Calculated properties

| Compound | Space group | measured | Method | Result |
|---|---|---|---|---|
| ordered Sb₂S₂.₅Se₀.₅ | P1, No. 1 | - | PBE+D3(BJ) | lattice constant a 3.901 Å; lattice constant b 6.761 Å; lattice constant c 9.382 Å |
| wurtzite ZnTe | - | a = 4.31, c = 7.09 Å (hexagonal high-temperature form, high-temperature form, above 430 C) | DFT-PBEsol | lattice constant a 4.283 Å; lattice constant c 7.048 Å |